a C dangling bond (backed by three Si, a C adatom over a second-layer C) near the interface of SiO2 on the polar faces of 4H-SiC (model 2), 0.4 Å into the amorphous SiO2 from interface 1, the Si face, (0001), of 4H-SiC against SiO2
functional: HSE06
remark: one site in one model; one charge is only metastable; this method missed its lab check
0/-1 trap level above the valence band edge of 4H-SiC: 3.37 eV
ε(0/-1) relative to the conduction band minimum of 4H-SiC, measured downward: -0.24 eV
trap energy ET − EV for the 0/-1 transition, with respect to the a-SiO₂ valence band: 5.63 eV
(0/-1) charge transition level below the CBM of amorphous SiO₂: 1.84 eV